Relaxed structures from a DFT study of the gas-phase ligand exchange WO2Cl2 + SiF4 → WO2ClF + SiClF3

They can include metastable forms and fragments. Learned potentials proposed many of the starting structures.

A free molecule (1 Cl, 1 F, 2 O and 1 W atoms, singlet), relaxed in ωB97X-D3(BJ):
5
pbc="F F F"
W 0.044 -0.052 -0.057
Cl -0.931 1.269 1.487
F -1.105 -0.481 -1.447
O 1.407 0.732 -0.673
O 0.584 -1.467 0.689
